Crystal	Case	Method	Remark	Result
pristine ruthenium (0001) substrate	surface Ru atom (bonded to 9 Ru, and to 2 C of the adsorbate; 0.1 Å above the adsorbate-free surface's top heavy atom; one of 2 alike) beside intact adsorbed thiophene, surface coverage 0.99 nm⁻²	RPBE ΔSCF on r2SCAN+rVV10 geometries	its lab check passed, but had no case like this; at best metastable, as a reacted form is lower	core-level Ru 3d5/2 binding energy (from the Fermi level, calibrated to one measured line) 279.74 eV; core-level Ru 3d5/2 binding-energy shift (relative to the substrate's own line) -0.26 eV
clean (110)-oriented RuAl surface	surface Ru atom (bonded to 6 Al and 4 Ru, and to Cl and Al of the adsorbate; 0.1 Å above the adsorbate-free surface's top heavy atom; one of 2 alike) beside intact adsorbed AlMeCl2, surface coverage 1.00 nm⁻²	PBEsol ΔSCF on r2SCAN+rVV10 geometries	its lab check passed, but had no case like this; its calibration, in a metal, may not carry over; at best metastable, as a reacted form is lower	core-level Ru 3d5/2 binding energy (from the Fermi level, calibrated to one measured line) 278.82 eV